DFT results

r2SCAN meta-GGA run on LiHgPb2 in P4mm, #99 finished: volume = 24.7 Å3/atom
r2SCAN+U run on Ti2RuO6 in P4_2/mnm, #136 finished: volume = 10.6 Å3/atom
r2SCAN meta-GGA run on Ca2OSe in C2/m finished: net magnetization = 0.00 Bohr magnetons per atom
r2SCAN meta-GGA run on K2ReCl2F4 in P-1, #2 finished: density ρ = 3.72 g/cm3, energy above the lowest-energy combination of other phases = 20 meV atom⁻¹, cohesive energy (E_coh) = 4.06 eV per atom
r2SCAN+rVV10 run on Ag2RhSiSe5 in P2_1/m, #11 finished: density ρ = 6.03 g/cm3, energy above the lowest-energy combination of other phases = 64 meV atom⁻¹, cohesive energy (E_coh) = 3.72 eV per atom
r2SCAN meta-GGA run on Sc2MoMn6 in I41/amd finished: density ρ = 6.03 g/cm3, energy above the lowest-energy combination of other phases = 94 meV atom⁻¹, cohesive energy (E_coh) = 3.68 eV per atom, density of states at the Fermi level = 0.94 per eV per atom
r2SCAN meta-GGA run on Hf2Ti2Pd in I4/mmm, #139, spin-paired calculation finished: density ρ = 10.10 g/cm3, cohesive energy (E_coh) = 5.50 eV per atom, density of states at the Fermi level = 0.785 per eV per atom
r2SCAN+rVV10 run on MgB2C2 in Cmce, #64 finished: volume = 9.5 Å3/atom